LDA predicts that tetragonal (P42/nmc) Hf0.5Zr0.5O2 with Sr on 3.12% of the cation sites and compensating vacancies on 1.56% of the O sites (clamped to the polar phase's (001) plane at -3% biaxial strain, in its own lowest orientation, one quasi-random Zr16Hf15SrO63 cell) (remark: not checked against measurements) has a smallest of the three pseudocubic lattice parameters of 4.853 Å, an intermediate pseudocubic lattice constant of 5.051 Å and a length of the longest pseudocubic cell edge of 5.163 Å.

GGA-PBEsol gives a large monolayer-high island on the (110) surface of cubic NiAl (space group Pm-3m, No. 221) (reconstruction neglected, 2D equilibrium crystal shape at 0 K from ledges along [1-10], [1-11] and [001]) (remark: the same calculation in r2SCAN+rVV10 missed its lab check) a maximum-to-minimum width ratio of the island of 1.40, a proportion of the island's total edge length in steps running along [1-10] of 38 %, a proportion of the island's total edge length in steps running along [1-11] of 14 % and a proportion of the island's total edge length in steps running along [001] of 48 %.

r2SCAN+rVV10 predicts that one CH4 molecule in a-SiO₂ (at the transition state in the bottleneck of one simulation cell, within a ring of 9 Si and 9 O, centered 2.05 Å from the nearest atom of the unperturbed glass, shortest contact H···O 1.96 Å) (remark: a learned potential made the glass) has a highest harmonic frequency of the guest (host atoms fixed) of 3290 1/cm, a 2nd highest harmonic frequency of the guest (host atoms fixed) of 3210 1/cm, a 3rd highest harmonic normal-mode frequency of the gas species with the glass network fixed of 3200 1/cm, an ω_harm of the guest (4th highest mode, fixed host) of 3080 1/cm, an ω_harm of the guest (5th highest mode, fixed host) of 1600 1/cm and an ω_harm of the guest (6th highest mode, fixed host) of 1560 1/cm.

RPBE-D3//r2SCAN+rVV10 gives tricarbonyl(1,3-cyclohexadiene)ruthenium adsorbed on diamond(100)-(2×1), with one H on each dimer atom (not dissociated, surface concentration 0.99E14 cm-2) (remark: not checked against measurements) an adsorption energy (negative if bound) of -0.50 eV.

HSE gives a threefold-coordinated Ge atom with one dangling bond and three Ge neighbours, near the interface between Al₂O₃ and Ge(001) (0.7 Å into the Ge from interface 1, the upper (001) face of Ge against Al2O3, total charge 0, reaction: Ge• + H2O → Ge-OH + H) (remark: one path at one site in one model; the released atom ends up bonded, not free; the start is hardly a minimum; not checked against measurements) an activation energy of the forward reaction of 0.01 eV and a reaction energy ΔEr (EFS − EIS) of -0.78 eV.

r2SCAN+rVV10//rev-vdW-DF2 gives CH₃C(C)CH adsorbed on Ru(0001) with an O precoverage of 9.8 nm⁻² (cell cross-section 1.02 nm^2) (remark: the same calculation in rev-vdW-DF2 missed its lab check on clean surfaces) a formation energy ΔEf with respect to gaseous CH₄ and H₂ of 4.18 eV and a shift in adsorption energy vs. the clean surface (positive if weaker) of 0.97 eV.

HSE gives N on O's site in amorphous In-Ga oxide (In:Ga = 1:2) (at an O site originally bonded to Ga at 1.86 Å, Ga at 1.87 Å, Ga at 2.06 Å, Fermi level at the conduction band minimum, against ½N2 and ½O2) (remark: a learned potential made the glass; not checked against measurements, and a related check on crystals missed; one site in one model) a defect formation energy E^f[X^q] for q = +1 of 5.86 eV and a defect formation energy E^f[X^q] for q = -1 of 3.68 eV.

HSE gives B on Si's site next to Sb on Si's site in zinc-blende SiGe (space group F-43m) (an ordered alloy, in its lowest form at each charge) (remark: not checked against measurements) a defect relaxation volume for q = 0 of -4.9 Å³, a minimum dE_f/dε over defect orientations for biaxial tensile strain in the (001) plane, charge state 0 of 30 meV/%, an upper bound over defect orientations of the formation energy change per unit tensile biaxial strain in the (001) plane, defect charge 0 of 36 meV/%, a strain sensitivity of the defect formation energy under [110] uniaxial tensile stress, signed minimum over orientations (q = 0) of 11 meV/% and a rate of change of the formation energy with uniaxial-stress tensile strain along [110], q = 0, highest value over orientations of 18 meV/%.